Simulation summary

With HSE06, we obtain for Mg<sub>6</sub>TiO<sub>8</sub> (Cmcm) an energy relative to competing phases of 30 meV/atom.
With r2SCAN, we obtain for GdGaAl<sub>22</sub>Ge<sub>6</sub>O<sub>48</sub> (P1) an energy relative to competing phases of 36 meV/atom.